According to HSE06-D3(BJ)//r²SCAN+rVV10, the reaction O-H* + MoCl5 → O-MoCl4* + HCl on aminated monoclinic HfO2(001) with 3.8 × 10¹⁴ cm⁻² bridging NH2 and 3.8 × 10¹⁴ cm⁻² bridging OH (A = 1.06 nm² per cell) (remark: not checked against measurements; the slab has a lower form) has an E(adsorbed products) − E(separated reactants) of -1.74 eV, an energy of the separated products relative to the separated reactants of -1.27 eV and a desorption energy E_des of the gas-phase product of 0.47 eV.

At the r²SCAN+rVV10 level, the reaction [C6H6N]* + Hf(MeCp)2Me2 → Me* + [C6H6N]Hf(MeCp)2Me (Hf(MeCp)2Me2 = dimethylbis(methylcyclopentadienyl)hafnium) at a full inhibitor layer of aniline (bound by aniline → C6H6N* + ½ H2; 5.4 per nm²) on bare copper(111) (A = 1.48 nm² per cell) (remark: not checked against measurements; a surface atom is drawn up, over an unknown barrier; the separated products may be too high) shows an energy of the separated products relative to the separated reactants of 2.35 eV.

According to r²SCAN+rVV10, the reaction Mo(MeCp)(CO)2(NO) → Mo(MeCp)(CO)(NO)* + CO (Mo(MeCp)(CO)2(NO) = dicarbonyl(methylcyclopentadienyl)(nitrosyl)molybdenum) on amorphous MoO3 with 4.1 OH per nm² (a model of molybdenum's native oxide) (1.46 nm² cell) (remark: not checked against measurements; one patch of a glass that a learned potential made; other bonds change too) has an energy of the separated products relative to the separated reactants of -0.07 eV.

At the r²SCAN+rVV10 level, the reaction [C2H5S]* + MoCl5 → Cl* + [C2H5S]MoCl4* at a full inhibitor layer of ethanethiol (bound by EtSH → C2H5S* + ½ H2; 5.0 per nm²) on bare TiN(100) (1.78 nm² cell) (remark: not checked against measurements; in the adsorbed product the ligand only bridges to the surface; other bonds change too) shows an E(adsorbed products) − E(separated reactants) of -2.69 eV.

According to rev-vdW-DF2//r²SCAN+rVV10, the reaction Zr(NMe2)4 → Zr(NMe2)3* + NMe2* (Zr(NMe2)4 = tetrakis(dimethylamido)zirconium) at a full inhibitor layer of aniline (bound by aniline → C6H6N* + ½ H2; 2.7 per nm²) on bare W(110) (1.48 nm² cell) (remark: not checked against measurements) has an E(adsorbed products) − E(separated reactants) of -0.16 eV.

According to rev-vdW-DF2//r²SCAN+rVV10, the reaction Hf(MeCp)2Me(OMe) → C14H19HfO* + H* (by C-H scission; Hf(MeCp)2Me(OMe) = methoxo(methyl)bis(methylcyclopentadienyl)hafnium) on bare platinum(111) (A = 1.07 nm² per cell) (remark: not checked against measurements; its electronic state is in doubt) has an E(adsorbed products) − E(separated reactants) of -1.81 eV.

At the r²SCAN+rVV10 level, the reaction MoO2Cl2 → MoO2Cl* + Cl* at a full inhibitor layer of aniline (bound by aniline → C6H6N* + H*; 3.6 per nm²), less one molecule per cell, on bare CoSi2(111), ending in a Si-Co-Si trilayer (1.10 nm² cell) (remark: not checked against measurements) shows an E(adsorbed products) − E(separated reactants) of -3.46 eV.

According to RPBE//r²SCAN+rVV10, the reaction Hf(OiPr)4 → Hf(OiPr)3* + OiPr* (Hf(OiPr)4 = tetraisopropoxohafnium) on bare cubic-phase TaN(100) with a distortion (A = 1.54 nm² per cell) (remark: not checked against measurements; a structure isn't fully relaxed; its electronic state is in doubt; the ideal slab's distortion is peculiar to this cell) has an E(adsorbed products) − E(separated reactants) of -0.33 eV.

According to optB88-vdW//r²SCAN+rVV10, the reaction MoO2Cl2 → MoO2Cl2* (between the inhibitors) at a full inhibitor layer of hexanethiol (bound by HexSH → C6H13S* + ½ H2; 5.9 per nm²), less one molecule per cell, on bare molybdenum(110) (A = 1.54 nm² per cell) (remark: not checked against measurements; the inhibitors move aside, over an unknown barrier; the reference layer relaxed to a lower form) has an E(adsorbed products) − E(separated reactants) of -3.02 eV.

At the optB88-vdW//r²SCAN+rVV10 level, the reaction RuO4 → RuO4* (between the inhibitors) at a full inhibitor layer of butanoic acid (bound by nPrCOOH → C4H7O2* + ½ H2; 6.3 per nm²) on bare ruthenium(0001) (A = 1.57 nm² per cell) (remark: not checked against measurements; the inhibitors move aside, over an unknown barrier) shows an E(adsorbed products) − E(separated reactants) of -2.54 eV.

At the ωB97M-V//r²SCAN+rVV10 level, the reaction Si-H* + Hf(OtBu)4 → Si-Hf(OtBu)3* + tBuOH (Hf(OtBu)4 = tetrakis(tert-butoxo)hafnium) on 4H-SiC(0001) surface with each outermost Si atom capped by a single H (A = 1.56 nm² per cell) (remark: not checked against measurements; on the hexagonally stacked one of this polytype's two terraces) shows an energy of the separated products relative to the separated reactants of 0.73 eV.

According to HSE06-D3(BJ)//r²SCAN+rVV10, the reaction N-H* + Ru(C6H6)(chd) → N-Ru(chd)(C6H6·H)* (Ru(C6H6)(chd) = (benzene)(1,3-cyclohexadiene)ruthenium) on β-Si3N4(0001) surface terminated with 6.0 OH nm⁻² and 6.0 NH nm⁻² (A = 1.50 nm² per cell) (remark: not checked against measurements; other bonds change too; the path runs on past a lower product; the slab has a lower form) has an E(adsorbed products) − E(separated reactants) of 2.32 eV.

According to optB88-vdW//r²SCAN+rVV10, the reaction O-H* + MoO2Cl2 → O-MoO2Cl* + HCl at a full inhibitor layer of (dimethylamino)dimethyl(octyl)silane (bound by SiMe2(nOct)(NMe2) + H* → SiC10H23* + C2H7N; 2.8 per nm²) on OH-terminated amorphous SiO2 (4.1 OH nm⁻²) (A = 1.45 nm² per cell) (remark: not checked against measurements; one patch of a glass that a learned potential made; the slab has a lower form) has an E(adsorbed products) − E(separated reactants) of 1.02 eV.

According to optB88-vdW//r²SCAN+rVV10, the reaction SiMe3(NMe2) → SiMe3* + NMe2* (SiMe3(NMe2) = (dimethylamino)trimethylsilane) on bare tantalum(110) (A = 1.23 nm² per cell) (remark: not checked against measurements) has an E(adsorbed products) − E(separated reactants) of -1.85 eV.

At the rev-vdW-DF2//r²SCAN+rVV10 level, the reaction O-H* + Ru(tmm)(CO)3 → O-Ru(CO)3(tmm·H)* (Ru(tmm)(CO)3 = tricarbonyl(trimethylenemethane)ruthenium) on hexagonal La2O3(0001) surface with a hydroxyl density of 10.0 OH/nm² (A = 1.20 nm² per cell) (remark: not checked against measurements; the slab has a lower form; the surface has many forms, and lower ones may exist) shows an E(adsorbed products) − E(separated reactants) of -0.13 eV.

According to HSE06-D3(BJ)//r²SCAN+rVV10, the reaction O-[C4H12NSi]* + Hf(NMe2)4 → O-Hf(NMe2)3* + [C4H12NSi]NMe2 (Hf(NMe2)4 = tetrakis(dimethylamido)hafnium) at a full inhibitor layer of bis(dimethylamino)dimethylsilane (bound by SiMe2(NMe2)2 + H* → SiC4H12N* + C2H7N; 2.8 per nm²), less one molecule per cell, on wurtzite CoO(0001) with 5.7 bridging OH per nm² (a model of cobalt's native oxide) (1.40 nm² cell) (remark: not checked against measurements) has an energy of the separated products relative to the separated reactants of -0.24 eV.

At the optB88-vdW//r²SCAN+rVV10 level, the reaction [C4H9O3P]H* + Hf(NMe2)4 → [C4H9O3P]Hf(NMe2)3* + HNMe2 (Hf(NMe2)4 = tetrakis(dimethylamido)hafnium) at a full inhibitor layer of butylphosphonic acid (bound by BuPO3H2 → PC4H10O3* + ½ H2; 5.4 per nm²), less one molecule per cell, on bare cobalt(0001) (A = 1.47 nm² per cell) (remark: not checked against measurements) shows an E(adsorbed products) − E(separated reactants) of 0.90 eV and an energy of the separated products relative to the separated reactants of 0.63 eV.

At the rev-vdW-DF2//r²SCAN+rVV10 level, the reaction Si3H8 → SiH(SiH3)2* + H* (opening one of the surface's Si-Si bonds) on Si(110), with one H on each top Si atom (1.25 nm² cell) (remark: not checked against measurements) shows an E(adsorbed products) − E(separated reactants) of 0.67 eV.

According to optB88-vdW//r²SCAN+rVV10, the reaction Ru(EtCp)2 → Ru(EtCp)* + EtCp* (Ru(EtCp)2 = bis(ethylcyclopentadienyl)ruthenium) on bare NiSi(010), in the setting Pnma, whose b is the shortest axis (1.13 nm² cell) (remark: not checked against measurements; the slab has a lower form) has an E(adsorbed products) − E(separated reactants) of -2.87 eV.

At the optB88-vdW//r²SCAN+rVV10 level, the reaction O-H* + CoCp2 → O-Co(C5H5)* + CpH (CoCp2 = bis(cyclopentadienyl)cobalt) on disordered RuO2 layer on Ru(0001), with 3.8 OH per nm² (a model of ruthenium's native oxide) (1.57 nm² cell) (remark: not checked against measurements; its electronic state is in doubt; one patch of a glass that a learned potential made) shows an E(adsorbed products) − E(separated reactants) of -0.70 eV, an energy of the separated products relative to the separated reactants of 0.75 eV, an overall reaction energy, separated reactants to separated products (annealed surface) of -0.22 eV and a desorption energy E_des of the gas-phase product of 1.45 eV.

According to r²SCAN+rVV10, the reaction HfCp(NMe2)3 → Hf(C5H5)(NMe2)2* + NMe2* (HfCp(NMe2)3 = (cyclopentadienyl)tris(dimethylamido)hafnium) on bare iridium(111) (A = 1.02 nm² per cell) (remark: not checked against measurements; the path is probably at a poor site) has a ΔE, separated reactants → adsorbed products, annealed surface of -3.69 eV.

According to rev-vdW-DF2//r²SCAN+rVV10, the reaction C4H9S* + H2O → BuSH + OH* at a full inhibitor layer of butanethiol (bound by BuSH → C4H9S* + H*; 5.1 per nm²) on bare C54-TiSi2(001) (1.57 nm² cell) (remark: r2SCAN+rVV10 missed its lab check on layers' densities and losses; the slab has a lower form) has an E(adsorbed products) − E(separated reactants) of -0.04 eV, an energy of the separated products relative to the separated reactants of 0.75 eV, an overall reaction energy, separated reactants to separated products (annealed surface) of 0.77 eV and a desorption energy E_des of the gas-phase product of 0.79 eV.

At the rev-vdW-DF2//r²SCAN+rVV10 level, the reaction Mo(CO)6 → Mo(CO)5* + CO on GaN(0001) with 3/4 ML OH and 1/4 ML H2O on the top-layer Ga atoms (A = 1.05 nm² per cell) (remark: not checked against measurements; the polar slab has an unscreened field; the slab has a lower form) shows an E(adsorbed products) − E(separated reactants) of 0.53 eV, an energy of the separated products relative to the separated reactants of 0.70 eV and a desorption energy E_des of the gas-phase product of 0.17 eV.

At the r²SCAN+rVV10 level, the reaction O-H* + MoO2Cl2 → O-MoO2Cl* + HCl at a full inhibitor layer of octylphosphonic acid (bound by OctPO3H2 → OctPO3H2*; 4.5 per nm²) on OH-terminated amorphous Al2O3 (7.2 OH nm⁻²) (A = 1.11 nm² per cell) (remark: not checked against measurements; one patch of a glass that a learned potential made; the reference layer relaxed to a lower form; the slab has a lower form) shows an energy of the separated products relative to the separated reactants of 2.08 eV.